- TiFe4Zn (space group F-43m), +0.8% biaxial strain in the (110) plane: GGA-PBEsol (remark: doubtful) volume 12.0 Å³/atom
- W2SeTe3 (space group Pm, #6): r²SCAN+D3(BJ) lattice constant a 6.257 Å, lattice constant b 3.431 Å, lattice constant c 7.068 Å, density 9.079 g/cm³, mean distance to the nearest neighbour 2.652 Å, β of the conventional cell 90.92 °